Simulation summary

a short-circuited Ru(0001)/wurtzite Al0.67Sc0.33N(0001)/Ru(0001) capacitor (8 cation planes thick, ordered alloy with zigzag chains of the rarer cation, hcp Ru strained to fit the film, abrupt single-domain model, with 1/3 N removed for each outermost cation at its top interface, polarized away from the top interface) was studied in LDA on r2SCAN+rVV10 geometries (remark: not checked against measurements), where its shift of the top interface's electron barrier from the stoichiometric interface's equals -0.11 eV.

a shorted capacitor of polar (Pca21) ZrO2 (001) between Ti-ended TiN(111) electrodes (8 cation planes thick, rock-salt TiN strained to fit the film, abrupt single-domain model, polarization counted from cubic fluorite, with 1 O removed for each outermost cation at its top interface, polarized toward the top interface) was studied in RPBE on r2SCAN+rVV10 geometries (remark: not checked against measurements; a band edge is near the Fermi level in r2SCAN+rVV10, so carriers may spill into the film; electrons in the film probably pin an interface's barrier; the film became distorted at an interface; a band edge is near the Fermi level in r2SCAN+rVV10, so carriers may spill into the film in the reference capacitor; electrons in the film probably pin an interface's barrier in the reference capacitor), where its shift of the top interface's electron barrier from the stoichiometric interface's equals -0.11 eV.

a shorted capacitor of polar (Pca21) Hf0.5Zr0.5O2 (001) between W(110) electrodes (8 cation planes thick, ordered alloy, bcc W strained to fit the film, single domain, polarization counted from cubic fluorite, with Sn in place of all the outermost cations at its top interface, polarized away from the top interface) was studied in r2SCAN+rVV10 (remark: not checked against measurements; an interface reacted), where its shift of the top interface's electron barrier from the stoichiometric interface's equals 0.76 eV.

Within LDA on r2SCAN+rVV10 geometries, a shorted capacitor of polar (Pca21) ZrO2 (001) between W(110) electrodes (8 cation planes thick, bcc W strained to fit the film, abrupt single-domain model, polarization counted from cubic fluorite, with 1/2 N added for each outermost cation at its top interface, polarized toward the top interface) (remark: not checked against measurements) is found to have a shift of the top interface's electron barrier from the stoichiometric interface's of -0.40 eV.

a ferroelectric Pca2_1 HfO2(111) film sandwiched between Ru(0001) electrodes under short-circuit conditions (6 cation planes thick, hcp Ru strained to fit the film, abrupt single-domain model, polarization counted from cubic fluorite, with 1/2 O removed and 1/2 F added for each outermost cation at its top interface, polarized toward the top interface) was studied in LDA on r2SCAN+rVV10 geometries (remark: not checked against measurements), where its shift of the top interface's electron barrier from the stoichiometric interface's equals -0.11 eV.

Within RPBE on r2SCAN+rVV10 geometries, an orthorhombic (Pca2_1) HfO2(001) ferroelectric capacitor with Ti-terminated TiN(111) electrodes at zero bias (8 cation planes thick, rock-salt TiN strained to fit the film, abrupt single-domain model, polarization counted from cubic fluorite, with 1/2 O removed and 1/2 F added for each outermost cation at its top interface, polarized toward the top interface) (remark: not checked against measurements) is found to have a shift of the top interface's electron barrier from the stoichiometric interface's of -0.28 eV.

Within RPBE on r2SCAN+rVV10 geometries, a short-circuited TiN(111)/Al0.67Sc0.33N(0001)/TiN(111) capacitor with a wurtzite film and Ti-terminated electrodes (8 cation planes thick, ordered alloy with zigzag chains of the rarer cation, rock-salt TiN strained to fit the film, single domain, with Mg in place of all the outermost cations at its top interface, polarized toward the top interface) (remark: not checked against measurements; the electrode is strained by up to 5.6%; an interface reacted) is found to have a shift of the top interface's electron barrier from the stoichiometric interface's of -0.56 eV.

an orthorhombic (Pca2_1) Hf0.5Zr0.5O2(001) ferroelectric capacitor with Ta-terminated TaN(111) electrodes at zero bias (8 cation planes thick, ordered alloy, rock-salt TaN strained to fit the film, abrupt single-domain model, polarization counted from cubic fluorite, with 1 O added for each outermost cation at its top interface, polarized away from the top interface) was studied in r2SCAN+rVV10 (remark: not checked against measurements; an electrode reconstructed in the reference capacitor), where its shift of the top interface's electron barrier from the stoichiometric interface's equals -0.13 eV.

a ferroelectric Pca2_1 ZrO2(001) film sandwiched between Mo(110) electrodes under short-circuit conditions (8 cation planes thick, bcc Mo strained to fit the film, abrupt single-domain model, polarization counted from cubic fluorite, with 1/2 H added for each outermost cation at its top interface, polarized toward the top interface) was studied in r2SCAN+rVV10 (remark: not checked against measurements), where its shift of the top interface's electron barrier from the stoichiometric interface's equals -0.07 eV.

a shorted PbTiO3-based FeCAP (P4mm phase, (001) orientation) with Pt(001) electrodes (17 cation planes, PbO-terminated, fcc Pt strained to the film, abrupt single-domain model, Ba in place of all the outermost cations at the top interface, polarized away from the top interface) was studied in PBEsol on r2SCAN+rVV10 geometries (remark: not checked against measurements), where its shift of the top interface's electron barrier from the stoichiometric interface's equals 0.18 eV.

Within LDA on r2SCAN+rVV10 geometries, a shorted capacitor of polar (Pca21) Hf0.5Zr0.5O2 (001) between O-ended RuO2(100) electrodes (8 cation planes thick, ordered alloy, rutile RuO2 strained to fit the film, abrupt single-domain model, polarization counted from cubic fluorite, with 1 O removed for each outermost cation at its top interface, polarized toward the top interface) (remark: not checked against measurements; an electrode reconstructed; sensitive to spin in the reference capacitor; the reference film became distorted at an interface) is found to have a shift of the top interface's electron barrier from the stoichiometric interface's of 0.27 eV.

Within r2SCAN+rVV10, a wurtzite-phase Al0.67Sc0.33N(0001) layer between two tungsten (110) contacts held at the same potential (8 cation planes thick, ordered alloy with zigzag chains of the rarer cation, bcc W strained to fit the film, abrupt single-domain model, with 2/3 N added for each outermost cation at its top interface, polarized toward the top interface) (remark: not checked against measurements) is found to have a shift of the top interface's electron barrier from the stoichiometric interface's of 0.53 eV.